Calculations on the reaction CCH2CHCCCHCHC* + O* → CCHCHCCCHCHC* + OH* on Ir(100) with r2SCAN+rVV10//rev-vdW-DF2 (remark: not checked against measurements) yield a reaction energy with each species adsorbed separately of -0.29 eV.

Calculations on bare m-HfO$_2$($\bar{1}$11) with adsorbed CF$_3$COOH (coverage 0.76 per nm², intact) with r2SCAN+rVV10 (remark: at best metastable, as a reacted form is lower in r2SCAN+rVV10; a bond of the surface opens) yield a sum of the net atomic Bader charges over the adsorbate of -0.17 e and a change in vacuum level on adsorption of 0.41 eV.

With HSE06 hybrid DFT, we obtain for V_O plus 2 N replacing 2 neighboring O, near the a-SiO$_2$/a-InGaZnO$_4$ heterointerface (3.3 Å into the amorphous InGaZnO4 from interface 1) (remark: one site in one model) a net spin polarization N↑ − N↓ in charge state +1 of 1 μB and a peak single-atom spin from Hirshfeld population analysis, on N, in the +1 charge state of 0.73 μB.

With r2SCAN meta-GGA, we obtain for Ta diffusing along the (11$\bar{2}$2)[1$\bar{1}$00] STGB of hcp Ru (remark: this method missed its lab check) a segregation energy from the Ru lattice interior, most stable bulk site as reference (negative = stable segregation) of -0.34 eV.

With r2SCAN meta-GGA, we obtain for an In atom (bonded to 6 O; to 5 O without the defect; 3.85 Å from the defect) at interstitial H (charge -1; as H on metal; nearest metals Ga at 1.6 Å, In at 2.5 Å, In at 2.8 Å, In at 3.0 Å and Ga at 3.2 Å) in amorphous oxide of In and Ga in the atomic ratio 2:1 (remark: such values missed their lab check, which had only other elements; a learned potential made the glass; usually not the lowest form at this charge) a ¹¹⁵In nuclear quadrupole coupling constant (C_Q) of 166 MHz and a η$_Q$ of 0.47.

With rev-vdW-DF2, we obtain for RuCl on the Al/Ru-terminated (110) surface of RuAl (remark: this method missed its lab check) an E$_f$ [reference phases: Ru(s), HCl(g), H$_2$(g)] of -0.15 eV.

Calculations on the reaction H2* → 2 H* on Si-terminated tetragonal WSi2(112) precovered with 9.6 Cl per nm² (1.24 nm² cell) with RPBE//rev-vdW-DF2 (remark: the barrier may be far too high, as the path may not begin at the reactant's lowest pose; the saddle has no imaginary mode on a rigid slab; the surface itself rearranges; counts from the reactant's rearranged layer; the search may have missed a lower arrangement of the layer; may include a further rebuilding of the surface; DFT didn't follow the whole path) yield an E$_{TS}$ relative to the gas-phase reactant of 0.96 eV.

With HSE06 ΔSCF on r2SCAN+rVV10 geometries, we obtain for an O atom (bonded to C; one of 2 alike) of intact adsorbed CoCp(CO)2 on pristine p(2×2)-reconstructed Ge(100) with buckled dimers (coverage 0.78 per nm²) (remark: not checked against measurements; less sure, as electrons probably drifted into a level that the hole pulls down) a core-level O 1s binding-energy shift (relative to O bonded to C in gaseous CoCp(CO)2) of -0.27 eV.

Calculations on B diffusion along the Σ5 (001) twist GB in fcc Rh with r2SCAN meta-GGA (remark: this method missed its lab check; may depend on the cell's width) yield an E$_m$ of interstitial B along [$\bar{1}$30] of 1.38 eV.

Calculations on the recoil ejection of NH3 from the surface of GaN(0001) terminated by NH$_2$ on 75 % and NH$_3$ on 25 % of the top-layer Ga atoms (kick along the outward normal to the group NH3 as a whole, which has 1 N-Ga bond to the surface and whose N lies 0.55 Å below the highest atom, 1.05 nm² cell at 0 K) with PBEsol on r2SCAN geometries (remark: not checked against measurements) yield an unrelaxed removal energy of neutral NH$_3$ (all atoms fixed) of 2.38 eV.

Calculations on the reaction Si-O + H2 → Si-H + H-O of one molecule with one Si-O bond in Hf$_2$Si$_2$O$_5$N$_2$ with an amorphous structure (at one 1.59 Å bond picked as typical, with the attacked Si bonded to 2 O and 2 N, and the leaving O to 1 Si and 1 Hf at an angle of 171° to the bond) with r2SCAN+rVV10 (remark: a learned potential made the glass; the attacked bond doesn't fully break) yield a ΔZPE of reaction (vs. free molecule + bare glass) of 0.26 eV.

With rev-vdW-DF2, we obtain for the reaction CH3OH* → CH3* + OH* on Mo(321) precovered with 2.7 CH2CHCH2 per nm² (1.11 nm² cell) (remark: this method missed its lab check on clean surfaces' barriers; a structure isn't fully relaxed; any barrier to entering the layer is left out) an E$_{TS}$ relative to the gas-phase reactant of 0.05 eV.